{"formula": "bare α-quartz SiO2(0001), closed by siloxane bridges", "case": "etch step (*O)4Si + HF(g) → (*O)3SiF + *OH (HF breaking the Si-O back bond), 1.44 nm² cell", "xc": "r2SCAN+rVV10", "remark": "not checked against measurements", "best-site reaction energy, ΔE_r, with the separated reactants as the zero of energy [eV]": -1.11}